Simulation summary

At the HSE06 + a hydrogenic model with r²SCAN's band mass level, an interstitial B atom in InSb-I (remark: an unsure finite-size correction; a lower state may be missing; spin-orbit coupling matters here, and is left out; this method missed its lab check) shows an E(1+/0) - E_VBM of 0.36 eV and an E_CBM - E(1+/0) of 0.00 eV. According to rev-vdW-DF2, Sb replacing B next to a vacant N site in a free-standing h-BN monolayer (remark: such values missed their lab check) has an E(1+/0) - E_VBM of 0.92 eV, a vacuum-referenced (+1/0) charge transition level of -5.05 eV, an E(0/1-) - E_VBM of 2.88 eV and a vacuum-referenced (0/-1) charge transition level of -3.10 eV. At the HSE06 level, the complex formed by a N vacancy and substitutional As on the N site in wurtzite GaN (most stable configuration of each charge state) (remark: not checked against measurements) shows an E(0/1-) - E_VBM of 2.83 eV, a pressure coefficient of the energy separation from the VBM up to the (0/-1) level of 4 meV/GPa and a pressure coefficient of the depth of the (0/-1) charge transition level below the conduction band edge of 34 meV/GPa. According to r²SCAN with HSE06 band edges, substitutional Be on the Cu site in Cu2O (Pn-3m, No. 224) (remark: spin-orbit coupling matters here, and is left out; the carriers probably lie mostly on the host's atoms; this method missed its lab check) has an E(1+/1-) - E_VBM of 1.71 eV and an E_CBM - E(1+/1-) of 0.32 eV. At the r²SCAN+rVV10 + SOC level, Sn-substitutional Ga in freestanding ML 1T-SnS2 (remark: one charge is never the lowest in HSE06 (negative U); such values missed their lab check) shows an E(1+/0) - E_VBM of 0.85 eV, an E_CBM - E(1+/0) of 1.10 eV, a vacuum-referenced (+1/0) charge transition level of -6.26 eV, an E(0/1-) - E_VBM of 0.50 eV, an E_CBM - E(0/1-) of 1.46 eV and a vacuum-referenced (0/-1) charge transition level of -6.61 eV. At the r²SCAN+rVV10 + SOC level, Se-site Ge in free-standing 2H-MoSe2 single layer (remark: such values missed their lab check) shows an E(1-/2-) - E_VBM of 1.84 eV, an E_CBM - E(1-/2-) of -0.38 eV and a vacuum-referenced (-1/-2) charge transition level of -3.64 eV. According to r²SCAN with HSE06 band edges, substitutional C on the Si site in hafnon (HfSiO4) (remark: the host's gap may be too narrow) has an E(0/2-) - E_VBM of 5.43 eV and an E_CBM - E(0/2-) of 1.81 eV. At the HSE06 level, substitutional Al on the Si site in GeSi3 (P-4m2, No. 115) (ordered alloy, Wyckoff 2g, site coordination 2 Si + 2 Ge, d_avg = 2.38 Å) (remark: may be too deep; this method missed its lab check) shows an E(0/1-) - E_VBM of 0.20 eV and an E_CBM - E(0/1-) of 0.73 eV. According to HSE06, substitutional Cr on the Sr site in cubic SrTiO3 (Pm-3m, No. 221) (remark: less sure for a partly filled d or f shell; the host's gap is unsure; this method missed its lab check) has an E(3+/1+) - E_VBM of 1.06 eV, an E_CBM - E(3+/1+) of 2.27 eV, an E(1+/0) - E_VBM of 2.93 eV and an E_CBM - E(1+/0) of 0.40 eV. At the dielectric-dependent range-separated hybrid r²SCAN level, C adatom on free-standing monolayer 2H-MoTe2 (remark: the same atoms are lower as another defect; such values missed their lab check) shows an E(2+/1+) - E_VBM of 0.12 eV, an E_CBM - E(2+/1+) of 1.78 eV, a vacuum-referenced (+2/+1) charge transition level of -5.27 eV, an E(1+/0) - E_VBM of 0.76 eV, an E_CBM - E(1+/0) of 1.15 eV and a vacuum-referenced (+1/0) charge transition level of -4.64 eV. According to dielectric-dependent range-separated hybrid r²SCAN, an adsorbed fluorine atom on freestanding single-layer arsenene (β phase) (remark: depends on the cell's size; such values missed their lab check) has an E(1+/0) - E_VBM of 1.06 eV, an E_CBM - E(1+/0) of 2.02 eV and a vacuum-referenced (+1/0) charge transition level of -5.23 eV. According to r2SCAN, a zinc–oxygen divacancy in InGaZnO4 (P2/m, No. 10) (cation-ordered cell, O site with 2 Ga + 2 Zn neighbours and average bond length 1.99 Å, M = 1 μB at charge +1, M = 0 μB at charge 0) (remark: one charge is never the lowest (negative U); this method missed its lab check) has an E(1+/0) - E_VBM of 0.00 eV and an E_CBM - E(1+/0) of 1.79 eV. At the DD-RSH-CAM level, substitutional Y on the Al site in wurtzite AlN (P6_3mc, No. 186) shows an E(1+/0) - E_VBM of 0.76 eV and an E_CBM - E(1+/0) of 5.64 eV. At the DD-RSH-CAM level, substitutional Sb on the Si site in beta-Si3N4 (P6_3/m, No. 176) (remark: a charge may not be stable; this method missed its lab check) shows an E(1-/2-) - E_VBM of 5.81 eV, an E_CBM - E(1-/2-) of 1.08 eV, an E(2-/3-) - E_VBM of 5.83 eV and an E_CBM - E(2-/3-) of 1.05 eV. At the G0W0 from r²SCAN + r²SCAN relaxation energies level, an interstitial Ni atom in sphalerite ZnSe (remark: a lower state may be missing; less sure for a partly filled d or f shell; the host's gap may be too narrow; not converged with the cell's size; not checked against measurements) shows an E(1+/0) - E_VBM of 1.86 eV. According to r²SCAN+rVV10 with HSE06 band edges, P on Cd's site in wurtzite CdS (P63mc) (remark: an unsure finite-size correction) has an E(3+/1+) - E_VBM of 0.80 eV and an E_CBM - E(3+/1+) of 1.43 eV. At the r²SCAN with HSE06 band edges level, a substitutional Ca atom in α-Ge (remark: an unsure finite-size correction; spin-orbit coupling matters here, and is left out; not converged with the cell's size; this method missed its lab check) shows an E(0/2-) - E_VBM of 0.23 eV and an E_CBM - E(0/2-) of 0.53 eV. At the DD-RSH-CAM level, substitutional Ca on the Ti site in rutile (TiO2) shows an E(0/1-) - E_VBM of 0.43 eV, an E_CBM - E(0/1-) of 3.65 eV, an E(1-/2-) - E_VBM of 0.89 eV and an E_CBM - E(1-/2-) of 3.19 eV. According to r²SCAN+rVV10, OH occupying one selenium site in suspended monolayer GaSe (remark: such values missed their lab check) has an E(1+/0) - E_VBM of 1.39 eV, an E_CBM - E(1+/0) of 1.20 eV, a vacuum-referenced (+1/0) charge transition level of -4.69 eV, an E(0/1-) - E_VBM of 1.57 eV, an E_CBM - E(0/1-) of 1.02 eV and a vacuum-referenced (0/-1) charge transition level of -4.51 eV. According to r²SCAN+rVV10 + SOC, substitutional sulfur on the tungsten sublattice of a suspended 2H-WS2 monolayer at 2% compressive biaxial strain (remark: such values missed their lab check) has an E(1+/0) - E_VBM of -0.12 eV, an E_CBM - E(1+/0) of 1.88 eV, a vacuum-referenced (+1/0) charge transition level of -5.78 eV, an E(0/1-) - E_VBM of 1.18 eV, an E_CBM - E(0/1-) of 0.58 eV and a vacuum-referenced (0/-1) charge transition level of -4.47 eV. According to HSE06, the complex formed by an O vacancy and substitutional S on the O site in low quartz (SiO2) (total spin moment of 1 μB in the -1 charge state and 0 μB in the -2 charge state, with a metastable structure in the -2 charge state) (remark: the same atoms are lower as another defect; one charge would lose its carrier to a band) has an E(1-/2-) - E_VBM of 7.87 eV and an E_CBM - E(1-/2-) of -0.04 eV. According to HISS, Te on O's site in monoclinic HfO2 (P21/c) (on the O site with 4 Hf neighbours at a mean 2.20 Å, net spin 1 μB at charge +5 and 0 μB at charge +4, in a metastable form at charge +5) (remark: it has rearranged away from the named sites; one charge is never the lowest (negative U); an unsure charge correction; this method missed its lab check) has an E(5+/4+) - E_VBM of 1.11 eV and an E_CBM - E(5+/4+) of 5.47 eV. At the r2SCAN level, an additional ruthenium atom in the amorphous MgSiO3 matrix (average of the lowest-energy sites of the cells) (remark: not checked against measurements; a learned potential made the glass; inside a band) shows an E(4+/3+) - E_VBM of -0.04 eV. At the r²SCAN+rVV10 + SOC level, N substituting for W in free-standing monolayer WSi2N4 (remark: such values missed their lab check) shows an E(1+/0) - E_VBM of 0.06 eV, an E_CBM - E(1+/0) of 2.16 eV, a vacuum-referenced (+1/0) charge transition level of -5.15 eV, an E(0/1-) - E_VBM of 1.07 eV, an E_CBM - E(0/1-) of 1.16 eV and a vacuum-referenced (0/-1) charge transition level of -4.15 eV.